Calculations on O3-RhNaO2 (No. 166) (temperature: 300, grain: 20) with r2SCAN yield a lattice thermal conductivity in its best direction at 300 K by the Boltzmann equation in r2SCAN of 56.87 W/(m K), a lattice thermal conductivity in its worst direction at 300 K by the Boltzmann equation in r2SCAN of 9.65 W/(m K), a ratio of the best direction's lattice thermal conductivity to the worst's at 300 K by the Boltzmann equation in r2SCAN of 5.89, a mean lattice thermal conductivity with one isotope of each element at 300 K by the Boltzmann equation in r2SCAN of 41.17 W/(m K), a mean width of the phonons, as a share of their frequency, at 300 K by the Boltzmann equation in r2SCAN of 1.0 % and a share of the lattice thermal conductivity that is tunnelling between modes at 300 K by the Boltzmann equation in r2SCAN of 0.0 %.
With r2SCAN, we obtain for Hg2Pt3O8 (R-3m) (temperature: 300) a lattice thermal conductivity in its best direction at 300 K by the Boltzmann equation in r2SCAN of 11.73 W/(m K), a mean lattice thermal conductivity with one isotope of each element at 300 K by the Boltzmann equation in r2SCAN of 9.30 W/(m K), a share of the heat-carrying phonons' scattering that is by four-phonon collisions at 300 K by the Boltzmann equation in r2SCAN of 7 % and a free path beyond which half of the heat is carried at 300 K by the Boltzmann equation in r2SCAN of 25.9 nm.
Calculations on strontium iodide (No. 60) (temperature: 300) with r²SCAN+rVV10 yield a lattice thermal conductivity in its best direction at 300 K by the Boltzmann equation in r2SCAN of 0.41 W/(m K), a lattice thermal conductivity in its worst direction at 300 K by the Boltzmann equation in r2SCAN of 0.39 W/(m K), a ratio of the best direction's lattice thermal conductivity to the worst's at 300 K by the Boltzmann equation in r2SCAN of 1.04, a mean lattice thermal conductivity with one isotope of each element at 300 K by the Boltzmann equation in r2SCAN of 0.40 W/(m K), a mean width of the phonons, as a share of their frequency, in r2SCAN with dispersion forces at 300 K of 6.2 % and a share of the lattice thermal conductivity that is tunnelling between modes in r2SCAN with dispersion forces at 300 K of 32 %.
Calculations on TaCd2Na3O6 (No. 12) with r2SCAN yield a lattice thermal conductivity in its best direction at 300 K by the Boltzmann equation in r2SCAN of 4.28 W/(m K), a free path beyond which half of the heat is carried at 300 K by the Boltzmann equation in r2SCAN of 37.0 nm, a mean lattice thermal conductivity with one isotope of each element at 300 K by the Boltzmann equation in r2SCAN of 3.83 W/(m K) and a share of the heat-carrying phonons' scattering that is by four-phonon collisions at 300 K by the Boltzmann equation in r2SCAN of 11 %.
With r2SCAN, we obtain for TaLaRa2O6 (No. 12) (temperature: 300) a lattice thermal conductivity in its best direction at 300 K by the Boltzmann equation in r2SCAN of 1.15 W/(m K), a mean lattice thermal conductivity with one isotope of each element at 300 K by the Boltzmann equation in r2SCAN of 1.13 W/(m K), a share of the heat-carrying phonons' scattering that is by four-phonon collisions at 300 K by the Boltzmann equation in r2SCAN of 26 % and a free path beyond which half of the heat is carried at 300 K by the Boltzmann equation in r2SCAN of 1.2 nm.
Calculations on PbHf(BO3)2 (R-3) (temperature: 300) with r2SCAN yield a lattice thermal conductivity in its best direction at 300 K by the Boltzmann equation in r2SCAN of 2.80 W/(m K), a lattice thermal conductivity in its worst direction at 300 K by the Boltzmann equation in r2SCAN of 1.82 W/(m K), a ratio of the best direction's lattice thermal conductivity to the worst's at 300 K by the Boltzmann equation in r2SCAN of 1.54, a mean lattice thermal conductivity with one isotope of each element at 300 K by the Boltzmann equation in r2SCAN of 2.53 W/(m K), a mean width of the phonons, as a share of their frequency, in r2SCAN at 300 K of 3.2 % and a free path beyond which half of the heat is carried at 300 K by the Boltzmann equation in r2SCAN of 5.6 nm.
With r2SCAN, we obtain for Li2WO4 (R-3) (temperature: 300) a lattice thermal conductivity in its best direction at 300 K by the Boltzmann equation in r2SCAN of 3.94 W/(m K), a mean lattice thermal conductivity with one isotope of each element at 300 K by the Boltzmann equation in r2SCAN of 3.39 W/(m K), a share of the heat-carrying phonons' scattering that is by four-phonon collisions at 300 K by the Boltzmann equation in r2SCAN of 16 %, a free path beyond which half of the heat is carried at 300 K by the Boltzmann equation in r2SCAN of 53.5 nm, a lattice thermal conductivity along a at 300 K by the Boltzmann equation in r2SCAN of 3.08 W/(m K) and a lattice thermal conductivity along b at 300 K by the Boltzmann equation in r2SCAN of 3.08 W/(m K).
With r2SCAN, we obtain for HgMg4O5 (No. 166) (temperature: 300) a lattice thermal conductivity in its best direction at 300 K by the Boltzmann equation in r2SCAN of 18.93 W/(m K), a mean lattice thermal conductivity with one isotope of each element at 300 K by the Boltzmann equation in r2SCAN of 15.87 W/(m K), a share of the heat-carrying phonons' scattering that is by four-phonon collisions at 300 K by the Boltzmann equation in r2SCAN of 10 % and a free path beyond which half of the heat is carried at 300 K by the Boltzmann equation in r2SCAN of 21.6 nm.